Computed values

- ZnMg$_{7}$O$_{8}$ [Pmmm], V$_{\mathrm{Mg}}^{0}$ (site 2 of 4), calculated in a cell of 32 atoms: r²SCAN mean radial displacement of the defect's first coordination shell (positive outward) 0.125 Å, largest displacement magnitude among host-lattice atoms 0.172 Å
- CuZr$_{4}$Mg [P4/mmm], Au$_{\mathrm{Mg}}$, sublattice concentration 1/4: HSE06 mean density of states in a window of roughly ±0.4 eV centred on E$_{F}$ 0.655 states/eV per atom